First-principles data

We ran DFT-r2SCAN on LaAlSi2 in P3m1 and found that its E_f is -0.5 eV per atom.
We ran r²SCAN+rVV10 on nickel monotelluride (NiTe) in P-3m1 and found that its magnetization M is 0.0 μ_B/atom.